Computed values

Within LAK on r²SCAN geometries, an O atom (bonded to 2 In and 1 Ga; 3.35 Å from the defect) at an O vacancy (charge 0; the missing O was bonded to 4 In; nearest metals In at 1.6 Å, In at 1.9 Å, In at 2.0 Å, In at 2.7 Å and In at 3.6 Å) in amorphous In-Ga-Zn oxide (In:Ga:Zn = 4:1:1) (remark: such values missed their lab check; a learned potential made the glass) is found to have a quadrupole coupling C_Q of ¹⁷O of 5.33 MHz.
Within r²SCAN, an O atom (bonded to 4 In; 3.32 Å from the defect) at interstitial H (charge +1; as a hydroxyl; nearest metals Zn at 2.5 Å, In at 2.8 Å, In at 2.9 Å, In at 3.0 Å and In at 3.0 Å) in amorphous indium gallium zinc oxide with an atomic ratio of In:Ga:Zn = 10:1:1 (remark: such values missed their lab check; a learned potential made the glass; the structure isn't a minimum in HSE06; includes a lasting rearrangement of the glass) is found to have a quadrupole coupling C_Q of ¹⁷O of 1.45 MHz and a field-gradient asymmetry η of 0.84.
An O atom (bonded to 1 In and 2 Ga; 2.04 Å from the defect) at an O vacancy (charge +2; the missing O was bonded to 2 In and 1 Ga; nearest metals In at 2.1 Å, In at 2.7 Å, Ga at 3.0 Å, Ga at 3.0 Å and Ga at 3.2 Å) in amorphous oxide of In and Ga in the atomic ratio 1:1 was studied in r²SCAN (remark: such values missed their lab check; a learned potential made the glass; includes a lasting rearrangement of the glass), where its quadrupole coupling C_Q of ¹⁷O equals -5.16 MHz and its field-gradient asymmetry η equals 0.86.
An O atom (bonded to 2 Ga and 1 Zn; 2.93 Å from the defect) at an O vacancy (charge 0; the missing O was bonded to 3 Ga; nearest metals Ga at 1.5 Å, Ga at 1.5 Å, Ga at 2.4 Å, Ga at 2.9 Å and Ga at 3.3 Å) in amorphous oxide of Ga and Zn in the atomic ratio 5:1 was studied in HSE06 on r²SCAN geometries (remark: such values missed their lab check; a learned potential made the glass), where its quadrupole coupling C_Q of ¹⁷O equals 4.67 MHz.
Within HSE06 on r²SCAN geometries, an O atom (bonded to 1 Ga and 3 Zn; 2.93 Å from the defect) at an O vacancy (charge +2; the missing O was bonded to 2 Ga and 2 Zn; nearest metals Zn at 2.1 Å, Ga at 2.2 Å, Ga at 2.5 Å, Zn at 2.6 Å and Zn at 3.1 Å) in amorphous oxide of Ga and Zn in the atomic ratio 1:2 (remark: such values missed their lab check; a learned potential made the glass; includes a lasting rearrangement of the glass) is found to have a quadrupole coupling C_Q of ¹⁷O of -3.00 MHz.
An O atom (bonded to 3 Ga at 1.87 to 2.10 Å) in amorphous Ga₂O₃ (a-Ga₂O₃) (sample 6, generated by quenching, no defect introduced) was studied in HSE06 on r²SCAN geometries (remark: such values missed their lab check; a learned potential made the glass), where its quadrupole coupling C_Q of ¹⁷O equals 4.30 MHz.
An O atom (bonded to 3 In; 2.68 Å from the defect) at an O vacancy holding one H (charge +1; as H on metal; the missing O was bonded to 4 In; nearest metals In at 1.9 Å, In at 2.4 Å, In at 2.4 Å, In at 2.8 Å and Zn at 3.5 Å) in amorphous In-Zn oxide (In:Zn = 2:1) was studied in LAK on r²SCAN geometries (remark: such values missed their lab check; a learned potential made the glass), where its quadrupole coupling C_Q of ¹⁷O equals 3.89 MHz.
An O atom (bonded to 4 In; 3.72 Å from the defect) at interstitial H (charge -1; as H on metal; nearest metals In at 1.8 Å, In at 2.0 Å, Zn at 2.5 Å, Zn at 2.7 Å and In at 2.9 Å) in amorphous indium gallium zinc oxide with an atomic ratio of In:Ga:Zn = 5:1:3 was studied in HSE06 on r²SCAN geometries (remark: such values missed their lab check; a learned potential made the glass; usually not the lowest form at this charge), where its quadrupole coupling C_Q of ¹⁷O equals -2.84 MHz.
Within r²SCAN, an O atom (bonded to 3 Ga at 1.85 to 1.99 Å) in amorphous oxide of In and Ga in the atomic ratio 1:2 (sample 3, generated by quenching, no defect introduced) (remark: such values missed their lab check; a learned potential made the glass) is found to have a quadrupole coupling C_Q of ¹⁷O of 4.51 MHz and a field-gradient asymmetry η of 0.40.
Within HSE06 on r²SCAN geometries, an O atom (bonded to 2 Ga and 1 Zn at 1.84 to 2.04 Å) in amorphous oxide of Ga and Zn in the atomic ratio 2:1 (sample 5, generated by quenching, no defect introduced) (remark: such values missed their lab check; a learned potential made the glass) is found to have a quadrupole coupling C_Q of ¹⁷O of 5.08 MHz.
An O atom (bonded to 1 In, 1 Ga and 1 Zn; 3.26 Å from the defect) at interstitial H (charge +1; as a hydroxyl; nearest metals Ga at 2.3 Å, Zn at 2.4 Å, Zn at 2.5 Å, Zn at 2.7 Å and Ga at 2.9 Å) in amorphous indium gallium zinc oxide with an atomic ratio of In:Ga:Zn = 1:3:2 was studied in r²SCAN (remark: such values missed their lab check; a learned potential made the glass; includes a lasting rearrangement of the glass), where its quadrupole coupling C_Q of ¹⁷O equals 6.40 MHz and its field-gradient asymmetry η equals 0.45.
Within LAK on r²SCAN geometries, an O atom (bonded to 1 In and 2 Ga; 2.38 Å from the defect) at interstitial H (charge -1; as H on metal; nearest metals Ga at 1.5 Å, In at 2.5 Å, Ga at 2.8 Å, Ga at 2.9 Å and Ga at 3.2 Å) in amorphous oxide of In and Ga in the atomic ratio 1:5 (remark: such values missed their lab check; a learned potential made the glass; usually not the lowest form at this charge) is found to have a quadrupole coupling C_Q of ¹⁷O of -4.80 MHz.
An O atom (bonded to 1 Ga and 2 Zn; 3.36 Å from the defect) at an O vacancy (charge 0; the missing O was bonded to 1 In and 2 Ga; nearest metals In at 1.7 Å, Ga at 1.8 Å, Ga at 2.6 Å, Ga at 3.1 Å and In at 3.8 Å) in amorphous indium gallium zinc oxide with an atomic ratio of In:Ga:Zn = 3:2:1 was studied in r²SCAN (remark: such values missed their lab check; a learned potential made the glass), where its quadrupole coupling C_Q of ¹⁷O equals -4.68 MHz and its field-gradient asymmetry η equals 0.61.
Within r²SCAN, an O atom (bonded to 4 Zn at 1.94 to 2.23 Å) in amorphous Ga-Zn oxide (Ga:Zn = 1:5) (defect-free, quenched sample 6) (remark: such values missed their lab check; a learned potential made the glass) is found to have a quadrupole coupling C_Q of ¹⁷O of -1.53 MHz and a field-gradient asymmetry η of 0.43.
An O atom (bonded to 3 Ga; 3.35 Å from the defect) at an O vacancy holding one H (charge +1; as H on metal; the missing O was bonded to 1 In and 2 Ga; nearest metals Ga at 2.1 Å, In at 2.5 Å, Ga at 2.6 Å, Ga at 3.2 Å and Ga at 3.4 Å) in amorphous indium gallium zinc oxide with an atomic ratio of In:Ga:Zn = 1:4:1 was studied in HSE06 on r²SCAN geometries (remark: such values missed their lab check; a learned potential made the glass), where its quadrupole coupling C_Q of ¹⁷O equals 4.55 MHz.
Within HSE06 on r²SCAN geometries, an O atom (bonded to 2 In and 1 Ga; 3.19 Å from the defect) at an O vacancy (charge +2; the missing O was bonded to 1 In and 2 Ga; nearest metals Ga at 2.1 Å, Ga at 2.2 Å, In at 2.3 Å, Ga at 3.2 Å and In at 3.5 Å) in amorphous oxide of In and Ga in the atomic ratio 2:1 (remark: such values missed their lab check; a learned potential made the glass) is found to have a quadrupole coupling C_Q of ¹⁷O of 4.69 MHz.
An O atom (bonded to 3 In and 1 Zn; 3.07 Å from the defect) at interstitial H (charge -1; as a hydroxyl; nearest metals In at 2.5 Å, In at 2.5 Å, Zn at 2.9 Å, In at 2.9 Å and Zn at 3.0 Å) in amorphous indium gallium zinc oxide with an atomic ratio of In:Ga:Zn = 2:1:3 was studied in LAK on r²SCAN geometries (remark: such values missed their lab check; a learned potential made the glass; metals trap two of the electrons, and in HSE06 such forms are almost never as stable as charge +1; includes a lasting rearrangement of the glass), where its quadrupole coupling C_Q of ¹⁷O equals 3.32 MHz.
Within HSE06 on r²SCAN geometries, an O atom (bonded to 3 In; 1.82 Å from the defect) at interstitial H (charge -1; as a hydroxyl; nearest metals In at 2.5 Å, In at 2.6 Å, In at 2.6 Å, In at 2.8 Å and In at 2.9 Å) in amorphous oxide of In and Zn in the atomic ratio 5:1 (remark: such values missed their lab check; a learned potential made the glass; it may ionize in a larger cell; metals trap two of the electrons, and in HSE06 such forms are almost never as stable as charge +1) is found to have a quadrupole coupling C_Q of ¹⁷O of 3.90 MHz.
An O atom (bonded to 1 In, 1 Ga and 1 Zn; 3.12 Å from the defect) at an O vacancy holding one H (charge -1; as H on metal; the missing O was bonded to 2 In and 1 Ga; nearest metals Zn at 1.6 Å, Ga at 1.7 Å, In at 2.3 Å, In at 2.5 Å and In at 3.7 Å) in amorphous indium gallium zinc oxide with an atomic ratio of In:Ga:Zn = 1:2:1 was studied in HSE06 on r²SCAN geometries (remark: such values missed their lab check; a learned potential made the glass; metals trap two of the electrons, and in HSE06 such forms are almost never as stable as charge +1), where its quadrupole coupling C_Q of ¹⁷O equals 5.61 MHz.
Within r²SCAN, an O atom (bonded to 1 In, 1 Ga and 2 Zn; 3.59 Å from the defect) at an O vacancy holding one H (charge -1; as H on metal; the missing O was bonded to 2 Ga and 2 Zn; nearest metals Ga at 1.6 Å, Zn at 1.7 Å, Zn at 2.0 Å, Ga at 2.5 Å and Zn at 3.4 Å) in InGaZnO₄ quenched into the amorphous state at 3 K ps⁻¹ (remark: such values missed their lab check; a learned potential made the glass; it may ionize in a larger cell; metals trap two of the electrons, and in HSE06 such forms are almost never as stable as charge +1; the sign means little, as η is near 1) is found to have a quadrupole coupling C_Q of ¹⁷O of -1.80 MHz and a field-gradient asymmetry η of 0.96.
An O atom (bonded to 3 In; 3.24 Å from the defect) at an O vacancy (charge 0; the missing O was bonded to 4 In; nearest metals In at 1.4 Å, In at 2.0 Å, In at 2.4 Å, In at 2.5 Å and Zn at 3.3 Å) in amorphous oxide of In and Zn in the atomic ratio 1:1 was studied in r²SCAN (remark: such values missed their lab check; a learned potential made the glass), where its quadrupole coupling C_Q of ¹⁷O equals 4.00 MHz and its field-gradient asymmetry η equals 0.29.
Within r²SCAN, an O atom (bonded to 1 In, 1 Ga and 2 Zn; 3.05 Å from the defect) at an O vacancy (charge +2; the missing O was bonded to 2 In, 1 Ga and 1 Zn; nearest metals In at 2.3 Å, Zn at 2.5 Å, Ga at 2.8 Å, In at 2.8 Å and Ga at 3.0 Å) in amorphous indium gallium zinc oxide with an atomic ratio of In:Ga:Zn = 1:1:2 (remark: such values missed their lab check; a learned potential made the glass; the sign means little, as η is near 1) is found to have a quadrupole coupling C_Q of ¹⁷O of -4.23 MHz and a field-gradient asymmetry η of 0.92.
An O atom (bonded to 4 In; 2.70 Å from the defect) at interstitial H (charge -1; as a hydroxyl; nearest metals In at 2.6 Å, In at 2.6 Å, In at 2.9 Å, In at 3.2 Å and In at 3.5 Å) in amorphous In-Ga oxide (In:Ga = 3:1) was studied in LAK on r²SCAN geometries (remark: such values missed their lab check; a learned potential made the glass; metals trap two of the electrons, and in HSE06 such forms are almost never as stable as charge +1), where its quadrupole coupling C_Q of ¹⁷O equals 2.58 MHz.
Within LAK on r²SCAN geometries, an O atom (bonded to 3 Ga; 2.64 Å from the defect) at an O vacancy holding one H (charge +1; as H on metal; the missing O was bonded to 2 Ga and 1 Zn; nearest metals Ga at 1.8 Å, Zn at 2.0 Å, Ga at 3.1 Å, Ga at 3.5 Å and Zn at 3.6 Å) in amorphous oxide of Ga and Zn in the atomic ratio 1:1 (remark: such values missed their lab check; a learned potential made the glass) is found to have a quadrupole coupling C_Q of ¹⁷O of 3.90 MHz.
An O atom (bonded to 1 In and 2 Ga; 2.84 Å from the defect) at interstitial H (charge +1; as a hydroxyl; nearest metals Ga at 2.3 Å, Ga at 2.6 Å, In at 2.6 Å, In at 3.0 Å and Ga at 3.0 Å) in amorphous indium gallium zinc oxide with an atomic ratio of In:Ga:Zn = 2:3:1 was studied in r²SCAN (remark: such values missed their lab check; a learned potential made the glass), where its quadrupole coupling C_Q of ¹⁷O equals 5.23 MHz and its field-gradient asymmetry η equals 0.29.
An O atom (bonded to 3 In and 1 Zn; 3.21 Å from the defect) (the higher in coupling of 2 such) at an O vacancy with one H 2.2 Å away (charge -1; as H on metal; the missing O was bonded to 2 In and 1 Zn; the metals nearest to the vacant site are Zn at 1.7 Å, In at 2.0 Å, In at 2.4 Å, Zn at 2.9 Å and Ga at 3.5 Å) in amorphous indium gallium zinc oxide with an atomic ratio of In:Ga:Zn = 2:1:2 was studied in HSE06 on r²SCAN geometries (remark: such values missed their lab check; a learned potential made the glass; metals trap two of the electrons, and in HSE06 such forms are almost never as stable as charge +1), where its quadrupole coupling C_Q of ¹⁷O equals 2.80 MHz.
Within HSE06 on r²SCAN geometries, an O atom (bonded to 2 In and 2 Zn; 2.54 Å from the defect) at an O vacancy (charge 0; the missing O was bonded to 2 In and 2 Zn; nearest metals Zn at 2.1 Å, Zn at 2.2 Å, In at 2.3 Å, In at 2.6 Å and Zn at 3.3 Å) in amorphous oxide of In and Zn in the atomic ratio 1:2 (remark: such values missed their lab check; a learned potential made the glass; the sign means little, as η is near 1) is found to have a quadrupole coupling C_Q of ¹⁷O of -3.00 MHz.
Within r²SCAN, an O atom (bonded to 2 In and 1 Ga at 1.97 to 2.28 Å) in amorphous indium gallium zinc oxide with an atomic ratio of In:Ga:Zn = 3:1:1 (sample 5, generated by quenching, no defect introduced) (remark: such values missed their lab check; a learned potential made the glass) is found to have a quadrupole coupling C_Q of ¹⁷O of -4.07 MHz and a field-gradient asymmetry η of 0.41.
Within LAK on r²SCAN geometries, an O atom (bonded to 1 In, 1 Ga and 2 Zn; 2.96 Å from the defect) at interstitial H (charge +1; as a hydroxyl; nearest metals In at 2.4 Å, Zn at 2.5 Å, In at 2.6 Å, In at 2.7 Å and In at 3.0 Å) in amorphous indium gallium zinc oxide with an atomic ratio of In:Ga:Zn = 5:1:6 (remark: such values missed their lab check; a learned potential made the glass) is found to have a quadrupole coupling C_Q of ¹⁷O of -1.92 MHz.